Computed values

Compound, Space group, System, Functional, Remark, Result, measured
antifluorite potassium hexachlororhenate, -, -, MVS, not the ground state, maximum site-projected spin moment 2.394 μB; median of the energy distribution of optical transitions 9.953 eV, "ordered moment = 2.6 μB (for Re, neutron diffraction)"
Na2MnSiSe4, #81, -, r2SCANh, -, maximum site-projected spin moment 4.435 μB, -
TlCrO2Cl2, #25, in the ferromagnetic phase, SCAN+rVV10, -, maximum site-projected spin moment 2.871 μB, -
Cr4AlN3, #194, -, DFT-HSE06, -, maximum site-projected spin moment 2.881 μB, -